[LAK on r²SCAN geometries] amorphous gallium zinc oxide with an atomic Ga:Zn ratio of 1:1, O atom (bonded to 2 Ga and 1 Zn; 3.28 Å from the defect) at interstitial H (charge -1; as a hydroxyl; nearest metals Zn at 2.5 Å, Ga at 2.6 Å, Ga at 2.6 Å, Zn at 2.7 Å and Zn at 2.9 Å) (remark: such values missed their lab check; a learned potential made the glass; metals trap two of the electrons): quadrupole coupling C_Q of ¹⁷O = 6.40 MHz
[PBEsol on HSE06 geometries] HfZrO4 (Pc), Au on Hf's site, polar orthorhombic phase, Hf and Zr in alternate (001) planes, charge 0, spin 1/2, about C1 symmetry, nucleus: Zr with 7 O at 2.02 to 2.26 Å, 2.13 Å from the atom with the most spin (remark: hardly checked against measurements for such a metal; the isotropic part lacks core polarization): axial ⁹¹Zr hyperfine coupling b (A∥ = a + 2b) = 0.18 MHz
[harmonic transition-state theory on rev-vdW-DF2] the reaction CH3CHNCH3* → CH3CNCH3* + H* on Co/Si-terminated CoSi2(110) (remark: this method missed its lab check on barriers): log10 of the forward rate constant in s⁻¹ (200 °C) = 10.4, log10 of the forward rate constant in s⁻¹ (300 °C) = 10.9, log10 of the forward rate constant in s⁻¹ (400 °C) = 11.2, log10 of the backward rate constant in s⁻¹ (300 °C, per site at unit coverages) = 8.8, log10 of the reaction probability per collision from the gas (300 °C) = 0.0
[DD-PBE0 on HSE06 geometries] A-lanthanum(III) oxide, manganese-for-lanthanum substitution (MnLa), charge -1, spin 5/2, about C3v symmetry, nucleus: O with 1 Mn at 2.15 Å and 3 La at 2.33 Å, 2.15 Å from the atom with the most spin: isotropic ¹⁷O hyperfine coupling a = -7.42 MHz, axial ¹⁷O hyperfine coupling b (A∥ = a + 2b) = -1.17 MHz, quadrupole coupling eQVzz/h of ¹⁷O = -1.75 MHz, net spin on the atom (in its Voronoi cell) = 0.074 electrons
[PBEsol ΔSCF on HSE06 geometries] amorphous SiO2 on amorphous InGaZnO4, O atom (bonded to 1 H at 0.99 Å, 2 Zn at 2.00 to 2.09 Å and 1 In at 2.21 Å; bonded to the added H; 3.4 Å into the amorphous InGaZnO4 from the interface) at interstitial H (charge +1; 2.5 Å into the amorphous InGaZnO4 from the interface) in a stack (remark: atoms' shifts narrowly missed their lab check; one small model of the interface): core-level O 1s binding-energy shift (relative to the mean line inside the amorphous InGaZnO4 without the defect) = 1.47 eV, initial-state part of the O 1s shift (relative to the mean line inside the amorphous InGaZnO4 without the defect) = 0.87 eV, final-state (screening) part of the O 1s shift (relative to the mean line inside the amorphous InGaZnO4 without the defect) = 0.60 eV
[r²SCAN molecular dynamics] SiO2, recoiling Si atom, α-quartz structure, bonded to 4 O, 180-atom cell at 0 K, kicked along [0.27 -1 0.73 -0.64], 49° from pointing at a bonded neighbour, on a line that passes 1.2 Å from the O atom 3.3 Å ahead, one trajectory after a recoil of 35.7 eV: potential energy over the perfect crystal's (at 36.33 fs) = 26.67 eV, potential energy over the perfect crystal's (at 56.17 fs) = 29.17 eV, potential energy over the perfect crystal's (at 81.84 fs) = 25.80 eV, potential energy over the perfect crystal's (at 124.63 fs) = 24.03 eV, potential energy over the perfect crystal's (at 185.98 fs) = 19.70 eV, potential energy over the perfect crystal's (at 275.88 fs) = 14.90 eV
[ωB97M-V/SMD//B3LYP-D4] the second transition state in the aqueous cleavage of the Sn-O bond of Sn(OH)3-OSn(OH)3 (a cluster model of SnO2) by H3PO4, no further explicit waters, etchant at 1 mol/L, a path on which the metal first binds the new group; at this point: Sn-O forms and H transfer: Sn-O Wiberg bond order (bond to the leaving group) = 0.39, intrinsic atomic orbital charge on the central Sn = 2.00 e, intrinsic atomic orbital charge on the leaving O = -0.84 e, Sn-O Wiberg bond order (forming bond) = 0.13
[HSE06] Si on C's site near the interface of SiO2 on 4H-SiC(11-20), 3.8 Å into the 4H-SiC from interface 1, at a site bonded to 4 Si (remark: one site in one model; this method missed its lab check): isotropic Si-29 hyperfine coupling of the atom with the most spin (charge state +1) = -0.8 MHz
[r²SCAN+rVV10] amorphous HfO2 with 6.7 OH per nm², band of the antisymmetric C-H stretch of CH3 bonded to Si (6 modes per cell) at the reacting site after the step O-H* + SiMe3(NMe2) → O-SiMe3* + HNMe2, 1.2 nm² cell (remark: one small patch, and a learned potential made the glass; the product may have lower forms): mean length of the stretching bonds = 1.095 Å, Cartesian force constant between the bond's two atoms (along the bond) = 29.8 eV/Å²
[r2SCAN] self-trapped holes (a peroxide at charge +2) in amorphous Ga-Zn oxide (Ga:Zn = 1:5), average over sites at the VBM (remark: a learned potential made the glass; not checked against measurements, and a related check on crystals missed): transition level above valence band (+2/0) = -0.23 eV
[r²SCAN-D4/SMD//B3LYP-D4] Si–Ge oxidation by H₂O₂(aq) in SiGe modeled as the Si(GeH₃)(SiH₃)(OH)-GeH₃ cluster, explicit solvation by 3 extra waters, 1 molar etchant, oxidation in more than one elementary step (remark: this method missed its lab check; in ωB97M-V/SMD it lies below a neighboring minimum, so is no barrier from that side): Gibbs energy of the first transition state relative to the separated reactants (Si-O forms and H transfer, 25 °C) = 56.3 kJ/mol
[DD-PBE0 on HSE06 geometries] wurtzite AlN (P63mc), B on Al's site next to Ga on Al's site, charge +1, spin 1/2, about C1 symmetry: net spin on all the Al atoms = 0.01 electrons, net spin on all the B atoms = 0.00 electrons, net spin on all the Ga atoms = 0.00 electrons, net spin on all the N atoms = 0.99 electrons
[TASK] an As vacancy near the interface of Al2O3 on As-terminated GaAs(001), 6.5 Å into the GaAs from interface 1, the upper As-terminated (001) face of GaAs against Al2O3, at a site bonded to 4 Ga (remark: one site in one model; the defect moves or rebonds away from this site; not converged with the cell's size; the same calculation in HSE06 missed its lab check): transition level above valence band of GaAs (-1/-3) = 0.58 eV
[binary-encounter-Bethe (BEB) theory on G0W0 levels//ωB97X-D3(BJ)] gaseous YPhCl2, name: dichloro(phenyl)yttrium (remark: not checked against measurements): total electron-impact ionization cross section at 10 eV = 0.169 Å², total electron-impact ionization cross section at 12 eV = 1.34 Å², total electron-impact ionization cross section at 15 eV = 4.90 Å², total electron-impact ionization cross section at 20 eV = 10.7 Å², total electron-impact ionization cross section at 30 eV = 18.4 Å², total electron-impact ionization cross section at 50 eV = 24.3 Å²
[HSE06-D3//r²SCAN+rVV10] Hf(NMe2)4 adsorbed on GaN(10-10), with one NH2 on each top Ga and one H on each top N, associative (non-dissociative) adsorption at 1.01 nm⁻² (remark: not checked against measurements): adsorption energy (negative if bound) = -1.25 eV
[RPBE//r²SCAN+rVV10] initially bare 4H-SiC(11-20), after adsorbing 14.9 HCl per nm², reaction HCl(g) → HCl(surface, split or whole), 1.07 nm² cell (remark: r2SCAN+rVV10 missed its lab check on metals; a rebuilt layer, which a real surface needn't reach): mean reaction energy (from zero up to this coverage) = -1.36 eV, mean reaction energy (from 11.2 per nm² up to this coverage) = 0.04 eV
[BEEF-vdW on rescaled rev-vdW-DF2 geometries] interstitial S atom beneath the Rh(110) surface, 1.6 × 10¹⁴ S atoms/cm², most stable position in the 2.15–4.3 Å depth range (remark: the same calculation in rev-vdW-DF2 missed its lab check on pure metals; metastable, as a structure with a displaced host atom lies lower): absorption energy (S taken from gaseous H2S minus H2, negative if exothermic) = 1.98 eV, energy relative to S on the surface = 4.08 eV
[r²SCAN molecular dynamics] initially bare amorphous InGaZnO₄, with O replaced by 2 Br at 0.9 per nm², recoil ejection of ZnBr from the surface, ZnBr with its bridging ligands kicked collectively along the outward normal, 2 Zn–O + 1 Zn–Br + 1 Br–Zn bonds to the surface, Zn depth 1.53 Å below the top atom, cell area 1.16 nm², 0 K (remark: not checked against measurements; a learned potential made the glass): outward kinetic energy left to the ZnBr once it has escaped (estimated after a recoil of 12.58 eV) = 1.41 eV
[RPBE ΔSCF on r²SCAN+rVV10 geometries] NiSi(010) (clean surface, Pnma indexing, b = shortest axis), C atom (in C2H6Pt; bonded to 3 H and Pt, and to Ni of the surface) of reacted Pt(MeCp)Me3 (split into C2H6Pt (on Ni and Si), C6H7 (on Ni and Si) and CH3 (on Si)), adsorbed at a surface density of 0.89 × 10¹⁴ per cm² (remark: not checked against measurements; the thin slab distorts; the surface is metastable, as it has a lower form; other products may be lower): core-level C 1s binding-energy shift (relative to C bonded to 3 H and Pt in gaseous Pt(MeCp)Me3, after adding the adsorbate-free surface's work function) = -1.26 eV
[BEEF-vdW on rescaled rev-vdW-DF2 geometries] interstitial P atom beneath the Mo(111) surface, 1.9 × 10¹⁴ P atoms/cm², most stable position in the 2.15–4.3 Å depth range (remark: the same calculation in rev-vdW-DF2 missed its lab check on pure metals; run without spin, though it may be magnetic; metastable, as a structure with a displaced host atom lies over 1 eV lower): absorption energy (P taken from gaseous PH3 minus 3/2 H2, negative if exothermic) = 3.04 eV, energy relative to P on the surface = 5.48 eV
[r²SCAN+rVV10] amorphous Si₃N₄ surface carrying 4.3 × 10¹⁴ NH₂/cm² and 4.3 × 10¹⁴ NH/cm², gain peak (mostly the antisymmetric C-H stretch of CH3 bonded to Si) in the infrared difference spectrum (after less before, reacting groups only, field normal to the surface, 20 cm-1 line width) of the step N-H* + SiMe3(NMe2) → N-SiMe3* + HNMe2, slab model with a cell area of 1.2 nm² (remark: not checked against measurements; one small patch, and a learned potential made the glass; the product may have lower forms): infrared intensity gained (per cell, as that of one line of the same height) = 23 km/mol
[TASK on r²SCAN geometries] heavily doped InP (F-43m) with 3.12% substitution of In by Y ([Y] = 6.1×10²⁰ cm⁻³), periodically arranged neutral impurities, cell dimensions from r2SCAN+rVV10 for the undoped crystal, no spin-orbit interaction (remark: not checked against measurements): number of free carriers per dopant in the host's bands = 0.00
[r²SCAN+rVV10] SnSSe(Se-Sn-S)/PtSe₂ on sliding AbC AcB → AbC BaC, SnSSe on top and its atoms listed from the bottom, stacking order: bottom → top, anions: uppercase, in-plane lattices: strained to match (remark: not checked against measurements): lattice constant = 3.711 Å, biaxial strain of the PtSe2 layer = 0.63 %, biaxial strain of the SnSSe (Se-Sn-S from the bottom) layer = -0.69 %, magnitude of the electrostatic potential step across a lone SnSSe layer on this lattice = 0.303 V, change in the electrostatic potential step (vacuum above minus below) = -160.1 mV, switchable 2D polarization (half the magnitude of the change in the vertical dipole per area) = 0.709 pC/m
[r²SCAN+rVV10//rev-vdW-DF2] reaction chd* → cyclo[CH2CHCHCHCHCH]* + H* on Ir(111) precovered with 1.9 (MeCp) per nm², 1.61 nm² cell, chd: 1,3-cyclohexadiene (remark: the same calculation in rev-vdW-DF2 missed its lab check on clean surfaces' barriers; any barrier to entering the layer is left out): energy of the transition state relative to the gas-phase reactant = -1.96 eV